1. CaTi3O6 (P4/mmm): vdW-DF-cx density of states within about 0.2 eV of the Fermi energy 0.383 states/eV per atom, spin polarization near the Fermi level 72.85 %, maximum site-projected spin moment 1.624 Bohr magnetons
2. HfTa3N4 (#187): SCAN density of states within about 0.2 eV of the Fermi energy 0.193 states/eV per atom
3. Au3Ag3Sn2 (#38), -2.4% equibiaxial strain in (001): PBE (remark: doubtful) density of states within about 0.2 eV of the Fermi energy 0.306 states/eV per atom, strain energy 6.302 meV atom⁻¹
4. SbVAs2F2 (#187), lattice fixed to that of SbNbAs2F2: LDA+U density of states within about 0.2 eV of the Fermi energy 0.429 states/eV per atom
5. AuTe2I (#51), +4.5% shear deformation between [010] and [100]: LDA (remark: doubtful) density of states within about 0.2 eV of the Fermi energy 0.130 states/eV per atom
6. K2AgGaH6 (#225): PBE+D3(BJ) density of states within about 0.2 eV of the Fermi energy 0.101 states/eV per atom
7. Si5C3Ge2 (#160): AM05 density of states within about 0.2 eV of the Fermi energy 0.184 states/eV per atom
8. PbSn (#119), at a pressure of 1 GPa: PBE density of states within about 0.2 eV of the Fermi energy 0.566 states/eV per atom, mean Fermi velocity ⟨v_F⟩ 11.76 10⁵ m/s